Simulation summary

reaction Al(CH3CH(CH2)CH3)3* → Al(CH3CH(CH2)CH3)2* + CH3CH(CH2)CH3* on Al-terminated θ-CuAl2(001) precovered with 15.9 Al per nm², 1.83 nm² cell; harmonic transition-state theory on r2SCAN+rVV10//rev-vdW-DF2 (remark: the same calculation in rev-vdW-DF2 missed its lab check on clean surfaces' barriers; the surface itself rearranges; no saddle was found on the path; may be too fast, as any rise to the separated fragments isn't counted); common logarithm of the reaction probability per molecule striking the surface from the gas at 300 °C: 0.0
vacuum-separated ZrO2 (001) slab containing 6 cation planes and constructed from the non-centrosymmetric orthorhombic structure (space group Pca2_1), polar axis c, with 1 HF taken up on each face per 27 Å² cell, faces named by its polarization as cut; r2SCAN+rVV10 (remark: not checked against measurements; the film left that phase as it relaxed, and what it became depends on the search); cation sublattice layer spacing L1–L2 (L1 at the positive face of the polarization P): 2.646 Å; cation sublattice layer spacing L2–L3 (L1 at the positive face of the polarization P): 2.649 Å; cation sublattice layer spacing L3–L4 (L1 at the positive face of the polarization P): 2.648 Å; cation sublattice layer spacing L4–L5 (L1 at the positive face of the polarization P): 2.647 Å; cation sublattice layer spacing L5–L6 (L1 at the positive face of the polarization P): 2.651 Å
bare Ru(0001), surface Ru atom (bonded to 9 Ru, and to Al of the adsorbate; level with the adsorbate-free surface's top heavy atom; one of 2 alike) beside reacted AlCl3 (split into AlCl2 (on Ru) and Cl (on Ru)), coverage 0.99 per nm²; PBEsol ΔSCF on r2SCAN+rVV10 geometries (remark: its lab check passed, but had no case like this; other products may be lower); binding energy of the Ru 3d5/2 photoemission line (zero at the Fermi level, calibrated using one measured line): 279.49 eV; Ru 3d5/2 core-level shift with respect to the substrate line: -0.51 eV
an isolated pair of neutral Co and Rh atoms, lowest electronic state found, head-on collision, by centre-of-mass energy; scalar-relativistic PBE0 (remark: not checked against measurements); r_min(E = 1000 eV): 0.602 Å; r_min(E = 3000 eV): 0.4279 Å